Simulation summary

Within ωB97M-V//r²SCAN+rVV10, HfCl4 adsorbed on a full inhibitor layer of methanesulfonic acid (bound by MeSO3H + OH* → CH3SO3* + H2O; 3.4 per nm²) on amorphous SiO2 with 4.1 OH/nm² (1.45 nm² cell) (remark: not checked against measurements; one patch of a glass that a learned potential made; the slab has a lower form) is found to have a non-dissociative adsorption energy (negative if bound) of -1.51 eV. Mo(CO)6 adsorbed on a full inhibitor layer of octylphosphonic acid (bound by OctPO3H2 → PC8H18O3* + ½ H2; 5.4 per nm²) on clean (110) facet of W (1.48 nm² cell) was studied in r²SCAN+rVV10 (remark: not checked against measurements), where its non-dissociative adsorption energy (negative if bound) equals -0.51 eV. Bis(tert-butylimido)bis(dimethylamido)molybdenum adsorbed on bare Ru(0001) (1.57 nm² cell) was studied in optB88-vdW//r²SCAN+rVV10 (remark: not checked against measurements), where its non-dissociative adsorption energy (negative if bound) equals -3.35 eV. Within rev-vdW-DF2//r²SCAN+rVV10, bis(ethylcyclopentadienyl)ruthenium adsorbed on a full inhibitor layer of (dimethylamino)trimethylsilane (bound by SiMe3(NMe2) + H* → SiC3H9* + C2H7N; 2.0 per nm²) on β-Si3N4(0001) surface terminated with 6.0 OH nm⁻² and 6.0 NH nm⁻² (1.50 nm² cell) (remark: not checked against measurements; the slab has a lower form) is found to have a non-dissociative adsorption energy (negative if bound) of -0.56 eV.